Calculated properties

1. gaseous Sn(O)H, name: hydridooxotin: binary-encounter-Bethe (BEB) theory on Hartree-Fock orbitals with an ωB97M-V threshold (remark: not checked against measurements; its ionization threshold is unsure) electron-impact ionization rate coefficient (Maxwellian electrons, kT = 2 eV) 2.6e-16 m³/s, electron-impact ionization rate coefficient (Maxwellian electrons, kT = 3 eV) 1.8e-15 m³/s, electron-impact ionization rate coefficient (Maxwellian electrons, kT = 5 eV) 1e-14 m³/s, electron-impact ionization rate coefficient (Maxwellian electrons, kT = 10 eV) 4.6e-14 m³/s
2. gas-phase electron-impact dissociative ionization As(SH)3 + e⁻ → SH⁺ + As(SH)2 + 2e⁻: B2GP-PLYP-D3(BJ)//ωB97X-D3(BJ) (remark: not checked against measurements) thermochemical threshold energy at 0 K 12.71 eV
3. bare alpha-Al2O3 (0001), C atom (in C3H9Si; bonded to 3 H and Si; C-Si 1.85 Å; one of 2 alike) of the adsorbed product of the step SiMe3Cl → SiMe3* + Cl*, surface concentration Γ = 0.73 nm⁻²: HSE06 ΔSCF on r2SCAN+rVV10 geometries (remark: not checked against measurements; the product may have lower forms) core-level C 1s binding-energy shift (relative to C bonded to 3 H and Si in gaseous SiMe3Cl) -1.81 eV
4. Al(iPr-amd)I2* → AlI2* + iPr-amd* on Al/Co-terminated CoAl(110), iPr-amd: N,N'-diisopropylacetamidinate: harmonic transition-state theory on optB88-vdW//rev-vdW-DF2 (remark: the same calculation in rev-vdW-DF2 missed its lab check on barriers; an adsorbate has partly split; only an estimate, as no saddle converged; further bonds break past the saddle) log10 of the forward rate constant in s⁻¹ (200 °C) -26.0, log10 of the forward rate constant in s⁻¹ (300 °C) -19.5, log10 of the forward rate constant in s⁻¹ (400 °C) -15.0
5. Ga2O3 in the amorphous phase, O atom (bonded to 3 Ga; 2.38 Å from the defect) at interstitial H (charge -1; as a hydroxyl; nearest metals Ga at 2.4 Å, Ga at 2.4 Å, Ga at 2.8 Å, Ga at 3.0 Å and Ga at 3.3 Å): r2SCAN (remark: not checked against measurements; a learned potential made the glass; metals trap two of the electrons, and in HSE06 such forms are almost never as stable as charge +1; includes a lasting rearrangement of the glass; without the cell's charged background, about 0.2 eV higher per unit of positive charge; with the core hole its sign may differ) initial-state O 1s binding-energy shift (relative to its element's mean in the defect-free film) 0.16 eV, initial-state O 1s binding-energy shift (relative to the same atom without the defect) 0.07 eV
6. polar orthorhombic (Pca21) HfO2 with Gd on 6.25% of the cation sites and compensating vacancies on 1.56% of the O sites, (111) film at -3% biaxial strain, one quasi-random Hf30Gd2O63 cell, single domain, axis 1 the long one and 3 along the polarization as counted from fluorite: PBEsol (remark: not checked against measurements) piezoelectric constant e33 -1.95 C/m², piezoelectric constant e31 -0.80 C/m², piezoelectric constant e32 -1.59 C/m², piezoelectric constant e15 -0.07 C/m², piezoelectric constant e24 0.83 C/m²
7. gaseous IrOBr⁻, doublet, anion of: bromooxoiridium: ωB97X-D3(BJ) (remark: a ground state's spin is unsure) Ir-O distance 1.708 Å, Ir-Br distance 2.400 Å, Br-Ir-O angle 153 degrees
8. O2 Si1 (space group P3121, #152), α-quartz phase, sheared on the (10-11) plane in the [-12-10] direction, remaining stresses relaxed to zero: r2SCAN (remark: the indices depend on the axes' setting, which may be turned 180° about c from the usual one) stiffness of the softest long-wavelength acoustic wave (at 33.2% shear strain) 12.2 GPa
9. free-standing (101) slab of polar orthorhombic (Pca21) Hf0.5Zr0.5O2 with 5 cation layers, clean slab, c as the polar axis, Hf layers alternating with Zr layers: one-shot HSE06 on r2SCAN+rVV10 orbitals and geometries (remark: not checked against measurements; includes the effect of the field from its faces' net charge; it may have no barrier to the lower form; only metastable) excess energy per surface area (mean of both faces, relative to the crystal) 1.727 J/m², energy relative to the bulk monoclinic (P21/c) phase 859.4 meV per cation
10. gas-phase dissociative electron attachment e⁻ + InMe2Cl → InMe2⁻ + Cl: r2SCAN-D4//ωB97X-D3(BJ) (remark: not checked against measurements) thermochemical threshold energy at 0 K 3.13 eV
11. gas-phase DEA pathway of Fe(O2CH)2 with Fe(O2CH)⁻ as the ionic fragment and O2CH as the neutral fragment: r2SCAN-D4//ωB97X-D3(BJ) (remark: not checked against measurements) thermochemical threshold energy at 0 K 3.55 eV
12. amorphous In-Ga-Zn-O (In:Ga:Zn = 2:3:1), Ga atom (bonded to 4 O; 3.80 Å from the defect) at an O vacancy holding one H (charge -1; as H on metal; the missing O was bonded to 1 In, 2 Ga and 1 Zn; nearest metals Zn at 1.5 Å, Ga at 1.8 Å, Ga at 2.1 Å, Zn at 2.6 Å and In at 3.6 Å): HSE06 on r2SCAN geometries (remark: such values missed their lab check; a learned potential made the glass; metals trap two of the electrons, and in HSE06 such forms are almost never as stable as charge +1) quadrupole coupling C_Q of ⁷¹Ga 17.7 MHz
13. Ga1 In1 O4 Zn1 (space group R3m, #160), zinc-site lanthanum (La_Zn), modeled as ordered, 1 x 10^20 defects per cm^3 of charge +1, ignoring phonon scattering by free carriers, mean over all directions: HSE06 (partly with r2SCAN force constants) + T-matrix and Boltzmann transport (remark: the same calculation in r2SCAN missed its lab check on dopants that give free carriers; the real, disordered material conducts heat much less well) lattice thermal conductivity at 300 K (with only the defect's mass change) 21.7 W/(m K)
14. pseudomorphic ruthenium on a bare TiC (100) surface: r2SCAN+rVV10 biaxial misfit strain (positive if stretched) (against bcc (100) at the same volume per atom) 2.1 %
15. amorphous In-Ga-Zn-O (In:Ga:Zn = 3:2:1), In atom (neighbours O at 2.11, 2.12, 2.13 and 2.23 Å; nearest metal Ga at 3.09 Å; 1.96 Å from the defect) with the most spin in its sphere at an O vacancy (charge +1; the missing O was bonded to 1 In, 2 Ga and 1 Zn; nearest metals In at 2.0 Å, Ga at 2.0 Å, Zn at 2.5 Å, Ga at 2.5 Å and Ga at 3.5 Å): r2SCAN (remark: a learned potential made the glass; this form is never the stable one in HSE06) net s spin on the atom (in its PAW sphere) 0.056 electrons, net p spin on the atom (in its PAW sphere) 0.072 electrons, net d spin on the atom (in its PAW sphere) 0.011 electrons
16. isolated system of one neutral oxygen atom and one neutral rubidium atom, most stable electronic state found, E = 0 for the dissociated atoms: scalar-relativistic Hartree-Fock (remark: not checked against measurements) interaction energy (0.45 Å apart) 853.2 eV, interaction energy (0.5 Å apart) 635.4 eV, interaction energy (0.6 Å apart) 372.7 eV, interaction energy (0.7 Å apart) 222.8 eV, interaction energy (0.8 Å apart) 131.6 eV, interaction energy (0.9 Å apart) 77.68 eV
17. cluster of 2 Cu atoms on freestanding single-layer MoS2 with one S vacancy per 16 top-layer S sites, lowest total energy among the structures sampled, no cluster-surface reaction: rev-vdW-DF2 (remark: the same calculation in r2SCAN+rVV10 missed its lab check; each separated part has a vacancy of its own; a much lower form may have been missed) binding energy per atom against isolated adatoms (positive if bound) -0.49 eV, energy to detach one atom as an isolated adatom -0.99 eV
18. gas-phase dissociation SiH3(iPr) → SiH3 + iPr: B2GP-PLYP-D3(BJ)//ωB97X-D3(BJ) (remark: not checked against measurements) bond dissociation energy at 0 K 3.36 eV
19. asymmetric Σ33 CSL boundary in bcc Mo with interstitial C, planes (-2 -13 5)/(-3 -3 2), misorientation 33.6°, site 72 of 76, sorted from most to least stable with an ML potential, 0.72 solute atoms nm⁻²: r2SCAN shortest C-Mo distance 1.93 Å, Bader charge of the C solute -1.54 e, Voronoi volume of the C solute 9.7 Å³
20. TMA on the clean Nb(110) surface, undissociated, 0.81 molecules/nm²: r2SCAN+rVV10 (remark: this method missed its lab check; counts from the monomer, though the vapour can be largely dimers; at best metastable, as a reacted form is lower in r2SCAN+rVV10) adsorption energy (negative if bound) -2.43 eV
21. bare Cu(111), reaction [C2H3O2]* + HfI4 → I* + [C2H3O2]HfI3* at a full inhibitor layer of acetic acid (bound by AcOH → C2H3O2* + ½ H2; 6.7 per nm²), 1.48 nm² cell: r2SCAN+rVV10 Bader charge of the reacting Cu atom at the transition state 0.11 e, Bader charge of the reacting O atom at the transition state -1.25 e, Bader charge of the reacting Hf atom at the transition state 2.19 e, Bader charge of the reacting I atom at the transition state -0.33 e
22. amorphous In-Ga-Zn-O (In:Ga:Zn = 3:1:2), Ga atom (bonded to 4 O at 1.80 to 1.88 Å), defect-free, melt-quenched sample 5: HSE06 on r2SCAN geometries (remark: such values missed their lab check; a learned potential made the glass) quadrupole coupling C_Q of ⁷¹Ga 16.1 MHz
23. Ge1 Si3 (space group P-4m2, #115), germanium-site bismuth (Bi_Ge), alloy with ordered site occupancies: DD-RSH-CAM (remark: a further charge may be stable; this method missed its lab check) highest stable charge 1 e, lowest stable charge 0.00 e
24. a-HfO2 (6.7 OH/nm²), bis(cyclopentadienyl)dimethylhafnium adsorbed on a full inhibitor layer of trimethoxy(propyl)silane (bound by Si(nPr)(OMe)3 + H* → SiC5H13O2* + CH4O; 2.5 per nm²), surface cell area 1.19 nm², p = 10 Pa: transition-state theory on ωB97M-V//r2SCAN+rVV10 (remark: not checked against measurements; one patch of a glass that a learned potential made; with estimated vibrations) log10 of the equilibrium fractional coverage by the intact molecule, ignoring reactions (250 °C) -7.2
25. LuZnSn2 (space group P4/nmm), r2SCAN structure: HSE06 product ρλ of resistivity and mean free path (constant mean free path, along a) 12.5 ×10⁻¹⁶ Ω m², product ρλ of resistivity and mean free path (constant mean free path, along c) 20.3 ×10⁻¹⁶ Ω m², product ρλ of resistivity and mean free path (constant mean free path, from the conductivity's mean over directions) 14.3 ×10⁻¹⁶ Ω m²
26. aqueous [CeO(H2O)6]²⁺, pentagonal bipyramidal, singlet: B3LYP-D4/C-PCM with 12 explicit outer waters mean bond length from Ce to oxo 1.838 Å, mean bond length from Ce to water 2.558 Å, mean number of hydrogen bonds donated to the outer waters 11, mean number of hydrogen bonds accepted from the outer waters 2
27. Si–O bond cleavage in Si(OH)2F-OSi(OH)3 (a cluster model of SiO2) by H2O2 in aqueous solution with the reagent's O–O bond left intact, 3 added explicit waters, c(etchant) = 1 mol/L, along the associative path: LC-ωPBE-D3(BJ)/SMD//B3LYP-D4 (remark: this method missed its lab check) Gibbs energy of the product complex relative to the separated reactants (25 °C) 50.7 kJ/mol
28. Li1 Pt2 (space group Fd-3m, #227), r²SCAN geometry: HSE06 product ρλ of resistivity and mean free path (constant mean free path) 12.6 ×10⁻¹⁶ Ω m²
29. cyclo[CH2CH2CH2CH2CH2CH2CHCH]_ads → cyclo[CH2CH2CH2CHCH2CH2CHCH]_ads + H_ads at the rhodium (111) surface: harmonic transition-state theory on rev-vdW-DF2 (remark: this method missed its lab check on barriers) log10 of the forward rate constant in s⁻¹ (200 °C) 5.4, log10 of the forward rate constant in s⁻¹ (300 °C) 6.6, log10 of the forward rate constant in s⁻¹ (400 °C) 7.5, log10 of the backward rate constant in s⁻¹ (300 °C, per site at unit coverages) 7.5, log10 of the reaction probability per collision from the gas (300 °C) 0.0
30. an isolated pair of neutral B and Ge atoms, lowest electronic state found, relative to the separate atoms: scalar-relativistic LDA (remark: not checked against measurements) interaction energy (0.35 Å apart) 922.4 eV, interaction energy (0.4 Å apart) 666.8 eV, interaction energy (0.45 Å apart) 483.0 eV, interaction energy (0.5 Å apart) 351.1 eV, interaction energy (0.6 Å apart) 192.3 eV, interaction energy (0.7 Å apart) 111.8 eV
31. MnP-type NiSi (space group Pnma, #62), J ∥ [010] on (100), single crystal, Fuchs-Sondheimer-type diffuse surfaces with p = 0: r2SCAN + a Boltzmann size-effect model (remark: not checked against measurements; its bulk resistivity comes from a calculation that missed its lab check) thin-film resistivity at 295 K (5 nm thick) 22.7 μΩ cm, thin-film resistivity at 295 K (10 nm thick) 16.3 μΩ cm, thin-film resistivity at 295 K (20 nm thick) 12.7 μΩ cm
32. clean (0001) surface of ruthenium, reaction [C11H19O2]* + Ru(tmm)(CO)3 → [C11H19O2]Ru(tmm)(CO)2* + CO (Ru(tmm)(CO)3 = tricarbonyl(trimethylenemethane)ruthenium) at a full inhibitor layer of 2,2,6,6-tetramethyl-3,5-heptanedione (enol) (bound by Hthd → C11H19O2* + ½ H2; 1.9 per nm²), cell footprint 1.57 nm²: optB88-vdW//r2SCAN+rVV10 (remark: not checked against measurements; an unconfirmed saddle) transition-state energy (relative to the separated reactants) 1.22 eV, activation barrier (from the adsorbed state) 1.95 eV